First-principles data

With HSE06@PBE, we obtain for a thin film exposing the (10-10) face of GaAs (approximately 10 Å thick) an electron affinity χ of 3.55 eV.
With PBE+D3(BJ), we obtain for a neutral Se-on-S antisite in NbWSSe3 (P3m1) (24-atom cell, from the pure elements) an E_form of 0.46 eV.
Calculations on Au2O3(010) (Fdd2) (12.8 Å thick film) with HSE06@PBE (remark: doubtful: the step to a band edge, which was taken from another method's bands, may not hold here) yield a calculated minimum vertical band gap of 1.184 eV.
Calculations on InGaSb2 (Cm) with MACE-MPA-0 (machine-learned potential) yield a Hill shear modulus of 16.19 GPa and a modulus of elasticity (Hill average) of 42.83 GPa.
Calculations on fluorine substituting for oxygen in rhombohedral BaTiO3 (R3m) (on 1 of 21 sublattice sites) with DFT-PBEsol yield a substitution energy E_sub of -0.67 eV.
With DFT-PBEsol, we obtain for a neutral yttrium-on-iodine antisite defect in a sheet of YCI (24 atoms/cell) an electronic density of states near the Fermi level (within about 0.4 eV) of 0.387 states/eV per atom.
Calculations on RhCoAl2 (P4/mmm) with vdW-DF2 yield an electronic density of states near the Fermi level (within about 0.4 eV) of 0.356 states/eV per atom, a spin polarisation in the vicinity of the Fermi level of 15.48 % and a largest atomic spin magnetic moment of 0.281 Bohr magnetons.
Calculations on Li2NbBiO6(11-20) (R-3) (10.4 Å thick film) with HSE06@PBE yield an electron affinity χ of 6.00 eV.